Simulation summary

Calculations on a fluorine interstitial paired with an oxygen dopant on a carbon site in 4H-SiC (4H polytype, charge 0, spin 1/2, on the quasi-cubic site of C, about Cs symmetry, nucleus: C with 4 Si at 1.84 to 1.89 Å, 1.84 Å from the atom with the most spin, mean of 2 alike) with HSE06 hybrid DFT yield a principal ¹³C hyperfine value (smallest in size) of 22.1 MHz, a principal ¹³C hyperfine value (middle in size) of 22.5 MHz, a principal ¹³C hyperfine value (largest in size) of 25.0 MHz and a core-polarization part of the isotropic ¹³C hyperfine coupling of 1.39 MHz.